Computed values

We ran HSE06 fit to orders, Monte Carlo on VOF (Pmn21) (couplings: orders-hse06, transition: Curie, tesla: 5) and found that its Curie point from an HSE06 fit to magnetic orderings is 156 K.